BaSm2O3 (P-3m1, #164), in the BaLa2O3 lattice by DFT (r2SCAN) → N(E) within ~0.2 eV of E_F 1.034 states/eV per atom, spin polarization P close to the Fermi level 84.73 %, largest local spin magnetic moment μ_spin 5.433 μ_B
MgZn4Se3Te2 (R3m, #160) by DFT (r2SCAN) (remark: without LO-TO splitting) → highest Γ-point phonon frequency 313 cm^-1
ThCr2Si2-type SrCo2Si2 (I4/mmm, #139), (001)-plane biaxial strain: -1% by DFT (r2SCAN) → softest optical mode frequency at q = 0 (negative if unstable) 154.1 cm^-1
NiCuSb2 (P-3m1), +2% biaxial strain in the (11-20) plane by DFT (r2SCAN) → lattice strain Δd/d_0 of the (11-20) planes -1.764 %